Computed values

the reaction Al(N(CH3)2)2* + CuI* → Al(N(CH3)2)2I* + Cu* on Al/Cu-terminated η2-CuAl(001) (axes b < c < a) by r²SCAN+rVV10//rev-vdW-DF2 (remark: this method puts whole depositions too far uphill) → ΔEr (each adsorbed species calculated separately) 0.58 eV
polar orthorhombic (Pca21) Hf0.5Zr0.5O2 with Sr on 6.25% of the cation sites and compensating vacancies on 3.12% of the O sites, (001) film at -2% biaxial strain, one quasi-random Hf15Zr15Sr2O62 cell, uniform polarization reversal with oxygen crossing the cation planes, through Pbcm by r2SCAN (remark: not checked against measurements) → ferroelectric switching barrier 128.0 meV per formula unit, total energy change on polarization reversal with the dopant configuration frozen 0.3 meV per formula unit, spontaneous polarization Ps (half the switched charge along c) 61.8 μC cm⁻²
HfO₂/SiO₂ on a (110)-oriented silicon substrate, O atom (bonded to 3 Hf at 1.99 to 2.05 Å; 2.8 Å from the defect's centre; 1.5 Å into the amorphous HfO2 from the SiO2/HfO2 interface nearest the channel's upper face) at an O vacancy (charge 0; 0.9 Å into the amorphous HfO2 from the SiO2/HfO2 interface nearest the channel's upper face) in a stack by PBEsol ΔSCF on HSE06 geometries (remark: atoms' shifts narrowly missed their lab check; one small model of the interface) → O 1s chemical shift relative to the same atom in the absence of the defect -0.08 eV, initial-state contribution to the O 1s core-level shift relative to the same atom without the defect 0.02 eV, screening part of the defect-induced O 1s core-level shift (same atom, with vs. without the defect) -0.10 eV
self-trapped holes (a peroxide at charge +2) in amorphous In-Zn oxide (In:Zn = 5:1), on atoms near (within a few Å of) an O site of the highest valence state, which started with In bonds of 2.16, 2.16, 2.25 and 2.49 Å by HSE06 (relaxed in HSE06) (remark: a learned potential made the glass; not checked against measurements, and a related check on crystals missed; one site in one model) → charge-state transition level (0/2+) under the CBM 1.13 eV, charge-state transition level (+/2+) under the CBM 0.87 eV, charge-state transition level (0/+) under the CBM 1.38 eV, charge-state transition level (0/2+) referenced to the VBM 0.98 eV, charge-state transition level (+/2+) referenced to the VBM 1.23 eV, charge-state transition level (0/+) referenced to the VBM 0.73 eV
alpha-Ge, complex formed by the F interstitial and a substitutional Si dopant (Fᵢ–Si(Ge)), global-minimum configuration found for each charge state by r2SCAN → defect relaxation volume in charge state +1 at EF = E_VBM 15.5 Å3, relaxation volume in charge state +1 with the Fermi level at the conduction band minimum 22.9 Å3, formation energy shift per percent of tensile biaxial (001) strain, q = +1, at EF = EV -90 meV/%, lowest slope of formation energy vs. tensile strain among defect orientations, uniaxial stress along [110], charge +1, Fermi level at the valence band maximum -84 meV/%, maximum strain derivative of the defect formation energy over orientations, uniaxial tension along [110], charge state +1, Fermi level at the VBM -4 meV/%
zinc-blende GaAs (F4̄3m), complex formed by Ga-site B and As on the Ga site (B(Ga)–As(Ga)), charge +1, spin 1/2, about Cs symmetry, nucleus: As with 3 Ga at 2.46 to 2.47 Å and 1 As at 2.57 Å, 4.5 Å from the atom with the most spin by HSE06 (remark: the isotropic part lacks core polarization; in a test radical the isotropic part was over 25% off the all-electron value) → ⁷⁵As isotropic hfcc 226 MHz, ⁷⁵As anisotropic hyperfine constant b (A∥ = a + 2b) 71.2 MHz
bare CoSi2(111), ending in a Si-Co-Si trilayer, ordered monolayer of the phosphonic acid C18H39O3P (R-PO(OH)2 → RPO3H* + ½ H2, R = octadecyl), surface density 4.1 molecules per nm², 2 in each cell by optB88-vdW on rev-vdW-DF2 geometries (remark: not checked against measurements; a proton has passed between the heads, so the equation gives their average form; includes a rearrangement of the surface) → SAM formation energy per molecule vs the unfunctionalized surface and gas-phase precursor (negative if exothermic) -4.01 eV
NiSi(010) (clean surface, Pnma indexing, b = shortest axis), C atom (bonded to 3 H and C; one of 4 alike) of intact adsorbed Hf(NEtMe)4, surface coverage 0.44 nm⁻² by RPBE ΔSCF on r²SCAN+rVV10 geometries (remark: its lab check passed, but had no case like this; the thin slab distorts; the surface is metastable, as it has a lower form; a charge-transfer final state, so the main line may lie higher) → binding energy of the C 1s photoemission line (zero at the Fermi level, calibrated using one measured line) 285.97 eV
wurtzite AlN (P63mc), B on Al's site next to Zr on Al's site, charge -1, spin 1, about Cs symmetry, nucleus: Zr with 5 N at 2.13 to 2.60 Å, part of the defect and with the most spin by PBEsol on HSE06 geometries (remark: hardly checked against measurements for such a metal; sensitive to the k-mesh; the orbital term is left out, and may be large; the isotropic part lacks core polarization) → ⁹¹Zr anisotropic hyperfine coupling constant b (A∥ = a + 2b) 6.27 MHz
tantalum nitride TaN (P6̄2m), Os interstitial migration by PBEsol on r²SCAN geometries (remark: not checked against measurements; may not be converged with the cell's size) → solution energy at the highest saddle point, relative to bulk Os 11.28 eV
amorphous indium gallium zinc oxide with an atomic ratio of In:Ga:Zn = 4:1:1, O atom (bonded to 4 In; 2.82 Å from the defect) at interstitial H (charge -1; as a hydroxyl; nearest metals Zn at 2.5 Å, In at 2.5 Å, In at 2.7 Å, In at 2.8 Å and In at 3.0 Å) by HSE06 on r²SCAN geometries (remark: such values missed their lab check; a learned potential made the glass; metals trap two of the electrons, and in HSE06 such forms are almost never as stable as charge +1; includes a lasting rearrangement of the glass) → electric quadrupole coupling constant C_Q of the O-17 nucleus 4.59 MHz
niobium carbide NbC (Fm3̄m), Pt diffusing by the vacancy mechanism, occupying the C lattice site, associated with a missing C atom by r2SCAN (remark: not checked against measurements; activation energies built on it missed their lab check) → migration barrier in all three dimensions 3.15 eV, energy of the highest solute–vacancy exchange transition state above the lowest-energy solute–vacancy pair 2.51 eV